First-principles data

Calculations on Tb8CrTe13Cl (Cmc21) with r²SCAN+rVV10 yield a size of the Cl NMR quadrupolar coupling C$_{Q}$ of 6.71 MHz and a Cl NQR frequency ν$_{NQR}$ (highest line) of 3.81 MHz.
With r2SCAN, we obtain for rhombohedral Cs$_{2}$NaAl$_{3}$F$_{12}$ (R-3m) a size of the Na NMR quadrupolar coupling C$_{Q}$ of 0.218 MHz, a Na NQR frequency ν$_{NQR}$ (highest line) of 0.109 MHz, a V$_{zz}$ at the Al nucleus of -2.78 ×10²¹ V/m², a (V$_{xx}$ − V$_{yy}$)/V$_{zz}$ at the Al site of 0.04, a size of the Al NMR quadrupolar coupling C$_{Q}$ of 9.85 MHz and an Al NQR frequency ν$_{NQR}$ (highest line) of 2.95 MHz.
With r2SCAN, we obtain for tetragonal NiRh$_{3}$In$_{4}$ (I4/mmm) a size of the In NMR quadrupolar coupling C$_{Q}$ of 42.2 MHz and an In NQR frequency ν$_{NQR}$ (highest line) of 7.03 MHz.
Calculations on double perovskite NaHoNiWO$_{6}$ with r²SCAN+U yield a size of the Ni NMR quadrupolar coupling C$_{Q}$ of 4.10 MHz, a Ni NQR frequency ν$_{NQR}$ (highest line) of 2.17 MHz, a V$_{zz}$ at the W nucleus of 6.34 ×10²¹ V/m² and a (V$_{xx}$ − V$_{yy}$)/V$_{zz}$ at the W site of 0.81.
With r2SCAN, we obtain for monoclinic Sc$_{2}$ZrCo$_{2}$ (C2/c) a size of the Zr NMR quadrupolar coupling C$_{Q}$ of 32.8 MHz, a Zr NQR frequency ν$_{NQR}$ (highest line) of 9.10 MHz, a V$_{zz}$ at the Co nucleus of 2.56 ×10²¹ V/m², a (V$_{xx}$ − V$_{yy}$)/V$_{zz}$ at the Co site of 0.27, a size of the Co NMR quadrupolar coupling C$_{Q}$ of 26.0 MHz and a Co NQR frequency ν$_{NQR}$ (highest line) of 5.53 MHz.
Calculations on rhombohedral Zr$_{2}$CoAl$_{3}$ (R-3m) with r2SCAN yield a size of the Co NMR quadrupolar coupling C$_{Q}$ of 23.5 MHz, a Co NQR frequency ν$_{NQR}$ (highest line) of 5.01 MHz, a V$_{zz}$ at the Al nucleus of -1.47 ×10²¹ V/m², a (V$_{xx}$ − V$_{yy}$)/V$_{zz}$ at the Al site of 0.60, a size of the Al NMR quadrupolar coupling C$_{Q}$ of 5.20 MHz and an Al NQR frequency ν$_{NQR}$ (highest line) of 1.47 MHz.
With r²SCAN+rVV10, we obtain for monoclinic C$_{9}$H$_{13}$NOS$_{2}$ (P2$_{1}$/m) a size of the N NMR quadrupolar coupling C$_{Q}$ of 2.85 MHz and a N NQR frequency ν$_{NQR}$ (highest line) of 2.28 MHz.
With r2SCAN, we obtain for Ba8PdAu2In (P2/m) a size of the In NMR quadrupolar coupling C$_{Q}$ of 169 MHz and an In NQR frequency ν$_{NQR}$ (highest line) of 26.0 MHz.
With r2SCAN, we obtain for rhombohedral ScZrMnNi$_{3}$ (R3m) a size of the Zr NMR quadrupolar coupling C$_{Q}$ of 7.79 MHz, a Zr NQR frequency ν$_{NQR}$ (highest line) of 2.34 MHz, a V$_{zz}$ at the Mn nucleus of -3.37 ×10²¹ V/m², a (V$_{xx}$ − V$_{yy}$)/V$_{zz}$ at the Mn site of 0.00, a size of the Mn NMR quadrupolar coupling C$_{Q}$ of 26.9 MHz and a Mn NQR frequency ν$_{NQR}$ (highest line) of 8.08 MHz.
With r²SCAN+U, we obtain for Sr2CeCrO6 (P21/c) a size of the Cr NMR quadrupolar coupling C$_{Q}$ of 29.8 MHz and a Cr NQR frequency ν$_{NQR}$ (highest line) of 14.9 MHz.
Calculations on La5Zn2Bi (I4/mcm) with r2SCAN yield a size of the Bi NMR quadrupolar coupling C$_{Q}$ of 337 MHz and a Bi NQR frequency ν$_{NQR}$ (highest line) of 56.1 MHz.
With r²SCAN+rVV10, we obtain for monoclinic CsBr$_{2}$Cl$_{6}$ (C2/c) a size of the Br NMR quadrupolar coupling C$_{Q}$ of 857 MHz and a Br NQR frequency ν$_{NQR}$ (highest line) of 429 MHz.